| compound | case | method | remark | result |
|---|---|---|---|---|
| Fm-3m CoSi2(111) on P-3m1 Ba5Nb4O15(0001) | - | r²SCAN+rVV10 | this method failed a lab check: work of separation | work of separation 0.40 J/m² |
| interface between Sr(111) and lithium niobate-type LiNbO3(11−20) | - | r²SCAN+rVV10 | this method failed its lab check | work of separation 1.58 J/m²; work of adhesion (at most twice the metal's surface energy) 0.86 J/m²; contact angle 0 degrees |
| Hg0.5Cd0.5Se–Al0.375Ga0.625Sb heterointerface, coherently strained to (110)-oriented GaSb | - | HSE06 + spin-orbit coupling | this method failed a lab check: barrier for electrons | electron barrier from the first layer into the second 1.459 eV |
| In0.5625Al0.4375P0.3125Sb0.6875–GaP0.0625Sb0.9375 heterointerface, coherently strained to (001)-oriented GaSb | - | HSE06 + spin-orbit coupling | - | hole barrier from the first layer into the second -0.310 eV; calculated second layer's gap 0.529 eV |
| interface between Cd(0001) and orthorhombic perovskite-type YAlO3(100) | - | r²SCAN+rVV10 | this method failed a lab check: a work of adhesion's change between two substrates | work of separation 0.72 J/m²; work of adhesion (at most twice the metal's surface energy) 0.72 J/m²; contact angle 56 degrees |
| CrTi/Al2O3 interface | - | r2SCAN meta-GGA | a learned potential made the glass | work function of the parted electrode 3.568 eV; unrelaxed work of separation 3.877 J/m² |
| crystalline Hf3MoC4/HfSiO4 interface, interfacial oxygen 2 nm⁻² | - | r2SCAN meta-GGA | a learned potential made the glass; this method failed its lab check | effective work function 5.463 eV |
| largely disordered Sc3Tl/HfO2 interface | - | r2SCAN meta-GGA | a learned potential made the glass; this method failed its lab check | effective work function 3.448 eV |
| I4/mcm Ta2Ni(110) grown on Cmc2_1 Si2N2O(010) | - | r²SCAN+rVV10 | this method failed a lab check: work of separation | work of separation 3.91 J/m² |
| Pnma Ir2Si(100) on P-4m2 AlInP2(100) [zincblende (110)] | - | r²SCAN+rVV10 with HSE06 band edges | this method failed a lab check: a barrier's change between two metals on one substrate | electron barrier 1.17 eV; hole barrier 1.02 eV |
| KSbO3–Sr0.5Ca0.5Sn0.5Ti0.5O3 heterointerface, coherently strained to (001)-oriented SrTiO3 | - | a dielectric-dependent hybrid + spin-orbit coupling | this method failed a lab check: barrier for electrons | electron barrier from the first layer into the second 3.964 eV |
| Y3Si5(0001)/Si(111) contact with Al dopant atoms on interfacial Si sites | at a coverage of 1.3 × 10¹⁴ atoms cm⁻² | r2SCAN meta-GGA | an idealized interface; this method failed its lab check | electron barrier 0.34 eV; hole barrier 0.44 eV |
| RhSi on a Si(111) substrate, with segregated S | - | r²SCAN with HSE06 band edges | this method failed its lab check | electron barrier 0.29 eV; hole barrier 0.83 eV |
| largely disordered Ca on amorphous ZrO2 with 2 O/nm² between them | - | r²SCAN with HSE06 band edges | a learned potential made the glass; doubtful | hole barrier 4.40 eV |
| P4_2/mnm MoO2(101) on a R3m ZrCl2(0001) substrate | - | r²SCAN+rVV10 with HSE06 band edges | this method failed a lab check: a barrier's change between two metals on one substrate | electron barrier 0.57 eV; hole barrier 0.80 eV |
| P63/mmc La(0001) on P63/mmc WS2(0001) | - | r²SCAN+rVV10 | - | shortest distance across 2.96 Å; interface dipole -1.07 eV |